Calculated properties

FeAg (space group P4/mmm, no. 123) by DFT-r2SCAN (remark: doubtful: it includes the strain energy of another functional's geometry) => mixing energy relative to Ag and Fe in the Fm-3m structure 12.69 meV/atom